Computed values

Within r2SCAN, AlSiSe (space group R-3m) is found to have a compression modulus of 28 GPa.
InGaAsP (space group Cc) was studied in r2SCAN+rVV10, where its compression modulus equals 73 GPa.